The etch step (*Si)3Si• + CF4(g) → (*Si)3SiF + CF3(g) (the dangling bond taking F from CF4) on hydrogen-terminated silicon (111) with one Si-H bond per top-layer atom (cell area 1.15 nm²) was studied in r2SCAN+rVV10, where its Δμz per cell (TS − initial surface, z pointing out of the surface) equals 0.16 e Å, its Hirshfeld charge at the saddle point on the Si atom taking part in the reaction equals 0.08 e, its Hirshfeld charge at the saddle point on the C atom taking part in the reaction equals 0.33 e, its Hirshfeld charge at the saddle point on the F atom taking part in the reaction equals -0.16 e and its shift in the out-of-plane dipole per cell relative to the pre-step surface (positive toward vacuum, after reaction and loss of any volatile product) equals -0.12 e Å.
The etch step (*N)2Si(OH)2 + H2O(g) → (*N)Si(OH)3 + *NH (H2O breaking the Si-N back bond, with a neighbouring group of the surface as the proton's relay; once the site has reacted with 1 H2O; the site also has a dative bond to *NH2) on (0001) face of beta-Si₃N₄ carrying 6.0 NH₂ and 6.0 NH groups per square nanometer (cell area 1.50 nm²) was studied in r2SCAN+rVV10 (remark: other bonds change too), where its Δμ⊥ per cell (initial surface → adsorbed products, outward positive) equals 0.00 e Å.
The etch step (*O)2SiF2 + CF2(g) → (*O)SiF2-CF2-*O (CF2 inserting into the Si-O back bond) on α-quartz SiO₂(0001) with a geminal silanol density of 9.7 nm⁻² (cell area 1.44 nm²) was studied in r2SCAN+rVV10, where its Δμ⊥ per cell (initial surface → adsorbed products, outward positive) equals 0.07 e Å.